Calculated properties

| compound | case | method | remark | ECN of Sc | mean bond distance of Sc to its bonded neighbours [Å] | ECN of Hf | mean bond distance of Hf to its bonded neighbours [Å] | ECN of O | mean bond distance of O to its bonded neighbours [Å] |
|---|---|---|---|---|---|---|---|---|---|
| scandium-doped tetragonal HfO2 (space group P42/nmc) with Sc on 6.25% of its cation sites and compensating vacancies on 1.56% of its O sites | Hf30Sc2O63 SQS supercell, one configuration, matched to the polar phase's (111) plane at -2% biaxial strain, own lowest-energy orientation | r2SCAN+rVV10 | the tetragonal cell is distorted, and is tetragonal only on average | 6.2 | 2.154 | 6.5 | 2.127 | 3.3 | 2.129 |